Calculated properties

a free-standing (100) film of 6 cation layers cut from polar orthorhombic (Pca21) Hf0.5Zr0.5O2, polar axis c, Hf and Zr in alternate planes, 1×2 cell, bare, doped with 2 Lu for Hf and 1 O vacancy per 51 Å² cell, dopants in the second cation layer at the face with the lower vacuum level before doping by PBEsol on r²SCAN+rVV10 geometries (remark: the same calculation in r2SCAN+rVV10 missed its lab check; the doped film is only metastable; includes a rearrangement of a face with the dopants in the middle) -> segregation energy from the film's middle (negative if favorable) -0.136 eV per Lu